With DFT (r2SCAN), we obtain for neutral antisite vanadium on the Hf sublattice in Ga4V2Hf in #139 (28-atom supercell, referenced to the pure elements) (remark: doubtful) a formation energy of 1.25 eV. With hybrid DFT (HSE06), we obtain for a neutral Ag-site vacancy (V_Ag) in AgYS2 in #62 (32-atom supercell, referenced to the pure elements) (remark: doubtful: it includes the strain energy of another functional's geometry) a formation energy of 1.59 eV.